Computed values

DD-PBE0 on HSE06 geometries predicts that W on Zr's site in monoclinic ZrO2 (P21/c) (charge -1, spin 3/2, about C1 symmetry, nucleus: W with 6 O at 2.03 to 2.23 Å, part of the defect and with the most spin) (remark: transition-metal guests' couplings missed their lab check; much of the isotropic part may be the PAW potential's error; the PAW potential made test molecules' isotropic parts too large; the orbital term is left out, and may be large; the isotropic part lacks core polarization) has an isotropic component of the ¹⁸³W hyperfine interaction of -176 MHz.
r²SCAN+rVV10 predicts that the band of the symmetric C-H stretch of CH3 bonded to In (2 modes per cell) at the reacting site after the step InMe3 → InMe2* + Me* on pristine Rh(111) slab (1.0 nm² per periodic cell) (remark: the product may have lower forms) has a mean length of the bonds involved in the stretch of 1.092 Å and an interatomic force constant along the bond axis, from the Cartesian Hessian of 30.7 eV/Å².
PBEsol ΔSCF on r²SCAN geometries gives a sulfur–vacancy defect pair (S_C–V_Si) in 4H-SiC (4H polytype, charge -2, on the Si site with 4 C at 1.88 to 1.89 Å and the C site with 4 Si at 1.88 to 1.90 Å, atom: S with 3 Si at 2.17 to 2.19 Å, part of the defect) (remark: such values missed their lab check, which had only other elements) a ΔE_B(S 2p) relative to S_C (q = +2) of -2.44 eV.
r²SCAN+rVV10//rev-vdW-DF2 predicts that the reaction Ni(CH2CHCH2)Cp(g) + 3 H2(g) → Ni(s) + 4 C2H4(g) (remark: this method missed its lab check, putting depositions too far uphill) has a ΔE_el for the reaction of -0.44 eV, a ΔG at 200 °C with each gas at 1 bar of -0.55 eV, a ΔG at 300 °C with each gas at 1 bar of -0.65 eV and a ΔG at 400 °C with each gas at 1 bar of -0.74 eV.
rev-vdW-DF2//r²SCAN+rVV10 predicts that the etch step (*N)2(*NH)SiF + HF(g) → (*N)2SiF2···*NH2 (HF adding across the Si-N back bond (to *NH), with a neighbouring group of the surface as the proton's relay) on OH/NH-terminated β-Si3N4(0001) (6.0 OH/nm², 6.0 NH/nm²) (A_cell = 1.50 nm²) (remark: r2SCAN+rVV10 missed its lab check on barriers; the surface is metastable, as it has a lower form) has an energy barrier from the adsorbed reactants to the transition state of 1.24 eV.
ωB97X-D3(BJ) gives an intermediate of the gas-phase ligand exchange Ni(EtCp)2 + Al(CH3)3 → Ni(EtCp)(CH3) + Al(EtCp)(CH3)2 (triplet state, old and new bonds both present) a relative entropy at 298 K and 1 bar (vs. separated reactants) of -200.7 J/(mol K), an additional inter-reactant Ni–Al bond distance of 2.75 Å, a Mayer bond order of the extra nickel–aluminum bond connecting the two reactant fragments of 0.15, a Hirshfeld group charge Q of the atoms originating from the first reactant of 0.17 e and a sum of atomic spin populations over the first reactant of 1.93.
r²SCAN predicts that an O atom (bonded to 3 Ga; to 4 Ga without the defect; 3.62 Å from the defect) at an O vacancy (charge +2; the missing O was bonded to 2 Ga; nearest metals Ga at 2.5 Å, Ga at 2.9 Å, Ga at 3.2 Å, Ga at 3.4 Å and Ga at 3.6 Å) in Ga2O3 with an amorphous structure (remark: such values missed their lab check; a learned potential made the glass; includes a lasting rearrangement of the glass) has a ¹⁷O quadrupole coupling C_Q (eQV_zz/h) of 6.45 MHz and an asymmetry parameter of the nuclear quadrupole interaction of 0.36.
HSE gives a gold–indium defect pair (Au_Si–In_Si) in c-Si (charge 0, spin 1, about C3v symmetry, nucleus: Si with 4 Si at 2.35 to 2.36 Å, 5.72 Å from the atom with the most spin, mean of 3 alike) (remark: the ground state is unsure) a net spin within the atom's Voronoi cell of 0.021 electrons, a site-projected net spin of s character (PAW sphere) of 0.001 electrons, a l = 1 component of the spin population in the atom's PAW sphere of 0.009 electrons and a d-orbital spin population in the atom's PAW sphere of 0.001 electrons.
r²SCAN ΔSCF on r²SCAN+rVV10 geometries gives an O atom (bonded to C, and to Ru of the surface; one of 2 alike) of intact adsorbed dicobalt hexacarbonyl tert-butylacetylene on clean (110) surface of RuAl (at a coverage of 1.00/nm²) (remark: its lab check passed, but had no case like this; partly dissociated, with a bond stretched by over 18%; at best metastable, as a reacted form is lower) a binding energy of the O 1s photoemission line (zero at the Fermi level, calibrated using one measured line) of 530.78 eV.
r²SCAN gives BP (F-43m) ([110] tensile deformation with full transverse and shear relaxation) (remark: past the first instability in r2SCAN) a ΔV/V_0 at 22.5% tensile strain of 15.6 %, a ΔV/V_0 at 25% tensile strain of 16.8 %, a ΔV/V_0 at 27.5% tensile strain of 18.0 %, a ΔV/V_0 at 30% tensile strain of 18.9 % and a ΔV/V_0 at 32.5% tensile strain of 19.8 %.
LDA on r²SCAN+rVV10 geometries gives a parallel-plate capacitor of wurtzite-type Al0.67Sc0.33N(0001) with both Pt(111) plates grounded (8-cation-plane film, zigzag-chain ordered alloy, fcc Pt electrodes strained in-plane to match the film, sharp interfaces, single domain, W monolayer in place of the interfacial Pt plane of the top electrode, P directed toward the top interface) (remark: not checked against measurements; an electrode reconstructed) a shift of the top interface's electron barrier from the unmodified interface's of -0.62 eV.
r²SCAN-D4//ωB97X-D3(BJ) predicts that the gas-phase reaction between RuOF4 and N2H4 yielding the addition product Ru(NH2NH)(OH)F4 (remark: not checked against measurements) has an enthalpy of activation at 298 K (triplet pathway, from separated reactants) of -2.3 kJ mol⁻¹.
dielectric-dependent range-separated hybrid r²SCAN predicts that Cl_ad on free-standing puckered single-layer GeSe (remark: one charge is never the lowest in HSE06 (negative U); such values missed their lab check) has a trap level E_t − E_v (+/0) of 0.95 eV, a trap depth E_c − E_t (+/0) of 1.70 eV, a Fermi-level position of the +1/0 charge-state transition, with the vacuum level as zero of -4.56 eV, a trap level E_t − E_v (0/−) of 0.99 eV, a trap depth E_c − E_t (0/−) of 1.66 eV and a Fermi-level position of the 0/-1 charge-state transition, with the vacuum level as zero of -4.52 eV.
rev-vdW-DF2 gives the band of the scissor of CH2 bonded to C and two Ru (2 modes per cell) at the reacting site after the step Et* → CH2=CH2* + H* (earlier: Et is adsorbed alone) on pristine Ru(0001) slab (1.0 nm² per periodic cell) (remark: not checked against measurements; the product may have lower forms) an out-of-plane IR intensity per cell of 2.7 km/mol.
HSE06 ΔSCF on r²SCAN+rVV10 geometries gives an O atom (in HO4Ru; bonded to Ru, and to Ge of the surface) of reacted RuO4 (turned into HO4Ru (with H from the slab, on Ge)) on Ge(100)-(2×1), with one OH and one H on each dimer, and every OH on the same side of the row (coverage 0.78 per nm²) (remark: not checked against measurements; other products may be lower) a ΔBE(O 1s) vs. O bonded to Ru in RuO4(g) of -4.90 eV.
PBEsol on HSE06 geometries predicts that a niobium dopant on a silicon site (Nb_Si) in zinc blende SiGe (F-43m) (an ordered alloy, charge -1, spin 1, about Td symmetry, nucleus: Ge with 3 Si at 2.38 Å and 1 Nb at 2.53 Å, 2.53 Å from the atom with the most spin, mean of 4 alike) (remark: the isotropic part lacks core polarization) has an a_iso(⁷³Ge) of 11.7 MHz and an anisotropic ⁷³Ge hyperfine coupling constant b (A∥ = a + 2b) of 0.35 MHz.
LAK on r²SCAN geometries predicts that an O atom (bonded to 2 In and 2 Zn at 1.97 to 2.32 Å) in a-InZnO (In:Zn = 1:1) (sample 5, generated by quenching, no defect introduced) (remark: such values missed their lab check; a learned potential made the glass) has a ¹⁷O quadrupole coupling C_Q (eQV_zz/h) of 2.61 MHz.
optB88-vdW//rev-vdW-DF2 predicts that Rh(CH2CHCH2)(CO) adsorbed on a MnP-type RhSi(011) slab (axes b < a < c), Si-terminated and precovered with 15.2 Si per nm² (slab cell with a surface area of 1.58 nm²) (remark: the same calculation in rev-vdW-DF2 missed its lab check on clean surfaces; the clean surface was searched harder than the layer) has a ΔE_ads relative to the clean surface (positive = weaker adsorption) of 0.42 eV.
RPBE//r²SCAN+rVV10 predicts that the reaction Al* + PEt3(g) → Al(PEt3)* at a top Al atom (originally bonded to 6 F) on α-AlF3(01-12) at its sixfold site (1.92 nm² cell) (remark: not checked against measurements; a state may be metastable) has a reaction energy of ligand uptake of -0.35 eV.
harmonic transition-state theory on RPBE//rev-vdW-DF2 predicts that the SiH3N(CH3)2* → SiH2N(CH3)2* + H* step on Si-terminated CoSi2(111) at a CO precoverage of 3.6 nm⁻² (slab cell with a surface area of 1.12 nm²) (remark: may be too fast, as any rise to the separated fragments isn't counted; the reactant is unbound in this method, so this means little) has a log10 of the forward rate constant in s⁻¹ at 200 °C of 5.2, a log10 of the forward rate constant in s⁻¹ at 300 °C of 6.4 and a log10 of the forward rate constant in s⁻¹ at 400 °C of 7.2.
HSE gives an N vacancy with 2 F atoms added near the interface between Al2O3 and Al0.25Ga0.75N(0001) (interface 1 (Al2O3 on Ga-polar Al0.25Ga0.75N(0001)), 1.5 Å into the Al0.25Ga0.75N) (remark: one site in one model; the defect moves or rebonds away from this site; this method missed its lab check) an isotropic hyperfine coupling constant A_iso of the 1H nucleus with the most spin density, charge state +2 of 1263.1 MHz.
r²SCAN+rVV10 on r²SCAN geometries gives Ga interstitial in a-La2Si2O7 (defect charge +1, E_F at mid-gap, mean over cells (lowest-energy site in each)) (remark: not checked against measurements; a learned potential made the glass) an E_sol (ref. bulk Ga) of 0.17 eV and a solution energy (atomic Ga reference) of -2.86 eV.
PBEsol on r²SCAN geometries gives silicon in place of an niobium atom in amorphous Ni60Nb40 (arithmetic mean over sites) (remark: not checked against measurements; a learned potential made the glass; only 2 sites gave a value) an E_sub (vs. bulk Si and bulk Nb) of -0.58 eV.
r²SCAN+rVV10//rev-vdW-DF2 gives the CH3O adsorbate on Mo(110) precovered with acetylacetonate (acac) at an areal density of 2.3 nm⁻² (1.75 nm² cell, acac: acetylacetonate) (remark: the same calculation in rev-vdW-DF2 missed its lab check on clean surfaces; the layer has a lower arrangement that the search missed; the clean surface's cell may differ in width) a ΔE_ads relative to the clean surface (positive = weaker adsorption) of 0.09 eV.